Calculated properties

When a sheet of H₄CdZnO₄ in P2/m (1 ML) is calculated with r2SCAN+D3(BJ), the ionization energy is 4.31 eV.